Calculated properties

Within PBEsol, TaNbC2 (P-6) (+1.2% biaxial strain in the (0001) plane) is found to have a DOS near E_F (about ±0.4 eV) of 0.549 states/eV per atom, a strain-induced change in total energy of 3.945 meV/atom and an average in-plane normal stress (+ tensile, − compressive) of 3.926 GPa.

Within PBEsol, gamma-iron(II) orthosilicate is found to have a DOS near E_F (about ±0.4 eV) of 0.403 states/eV per atom, a spin polarization near E_F of -99.67 % and a highest spin magnetic moment among all atomic sites of 3.509 μB. In experiments on Fe2SiO4 (fayalite, Pnma), the ordered moment is 3.88 μB (for Fe, 10 K, M1 site, canted, neutron diffraction).

Within r2SCAN, TiPdNi2Si8 (Cmmm) is found to have a DOS near E_F (about ±0.4 eV) of 0.400 states/eV per atom.

Within PBEsol, La3Pt3Bi4 (I-43d) is found to have a DOS near E_F (about ±0.4 eV) of 0.787 states/eV per atom.

Ni8GeSi7 (Cm, monoclinic) (+1.6% (001) biaxial strain, out-of-plane dimension fixed) was studied in r2SCAN, where its DOS near E_F (about ±0.4 eV) equals 0.293 states/eV per atom and its average in-plane normal stress (+ tensile, − compressive) equals 5.571 GPa.

tantalum(IV) carbide (TaC) (P3m1, trigonal) (2 GPa) was studied in PBEsol, where its DOS near E_F (about ±0.4 eV) equals 0.402 states/eV per atom.

Within RPBE, Hf3Sn3P5N3 (P-6, hexagonal) (lattice parameters set to Sn3Ge3P5N3 values) is found to have a DOS near E_F (about ±0.4 eV) of 0.215 states/eV per atom.

WVSn2S8 (C2/m) (+1.5% uniaxial strain along [010]) was studied in LDA, where its DOS near E_F (about ±0.4 eV) equals 0.465 states/eV per atom.

Within PBEsol, NbHf2N3 (Cmmm, orthorhombic) (remark: doubtful) is found to have a DOS near E_F (about ±0.4 eV) of 0.378 states/eV per atom.

Within r2SCAN, CdZnGeO3 (P4mm, tetragonal) is found to have a DOS near E_F (about ±0.4 eV) of 0.118 states/eV per atom.

Zr3NbO8 (P-4m2, tetragonal) (under biaxial strain of -1% in the (001) plane) was studied in PBEsol (remark: doubtful), where its DOS near E_F (about ±0.4 eV) equals 0.259 states/eV per atom and its strain-induced change in total energy equals 4.267 meV/atom.

Within LDA, GeBi3InTe7 (P3m1) is found to have a DOS near E_F (about ±0.4 eV) of 0.165 states/eV per atom.

WInN2 (P6_3/mmc, hexagonal) was studied in WC (remark: doubtful), where its DOS near E_F (about ±0.4 eV) equals 0.417 states/eV per atom.

GeSi5C5Sn (P3m1, trigonal) was studied in PBEsol, where its DOS near E_F (about ±0.4 eV) equals 0.145 states/eV per atom.

Within PBE, V3Li3S5Se (Cm, monoclinic) (under biaxial strain of +1.5% in the (001) plane) is found to have a DOS near E_F (about ±0.4 eV) of 0.517 states/eV per atom.

PbSiGe2 (P-4m2, tetragonal) (P222 configuration) was studied in LDA (remark: doubtful), where its DOS near E_F (about ±0.4 eV) equals 0.155 states/eV per atom.

Within vdW-DF-C09, NiTi3Si8 (Pm-3m, cubic) is found to have a DOS near E_F (about ±0.4 eV) of 0.646 states/eV per atom.

VSeTe (P-3m1, trigonal) (P-3m1 atomic arrangement with 25% mixed pairs) was studied in PBE+D3(BJ), where its DOS near E_F (about ±0.4 eV) equals 0.532 states/eV per atom, its spin polarization near E_F equals -21.66 %, its highest spin magnetic moment among all atomic sites equals 0.869 μB and its energy difference ΔE with respect to the P-6m2 arrangement having 30% dissimilar-atom pairs equals -19.74 meV/atom.

La2Pd4Ga3Al3 (P6/mmm) (+2% biaxial strain in the (10-10) plane) was studied in PBE+SOC, where its DOS near E_F (about ±0.4 eV) equals 0.433 states/eV per atom.

MoW (I4_1/amd, tetragonal) was studied in PBE+rVV10L, where its DOS near E_F (about ±0.4 eV) equals 0.570 states/eV per atom.

Within PBEsol, Co6TiGe3Si3 (P-6m2, hexagonal) is found to have a DOS near E_F (about ±0.4 eV) of 0.725 states/eV per atom.

HgMgTe10 (C2/m, monoclinic) (4 GPa) was studied in PW91, where its DOS near E_F (about ±0.4 eV) equals 0.389 states/eV per atom.

Within r2SCAN, Ti3C2Ge (P6_3/mmc, hexagonal) is found to have a DOS near E_F (about ±0.4 eV) of 0.305 states/eV per atom.

Within rVV10, AlB5N3P3 (Amm2, orthorhombic) is found to have a DOS near E_F (about ±0.4 eV) of 0.310 states/eV per atom.